Simulation summary

C16H32N2O9 (No. 5)
functional: r2SCAN+rVV10
bulk modulus: 23 GPa

strontium tungsten manganese phosphide (SrWMnP2) (No. 119)
functional: DFT-r2SCAN
states at the Fermi level: 0.54 per eV per atom

MgH2Se2O8 (No. 14)
functional: DFT-r2SCAN
nearest neighbours (H–O): 1.00 Å
nearest neighbours (Se–O): 1.62 Å
nearest neighbours (Mg–O): 2.06 Å

C17H23NO4 (No. 1)
functional: r2SCAN with spin–orbit coupling
valence spin splitting: 0.00 meV
conduction spin splitting: 0.00 meV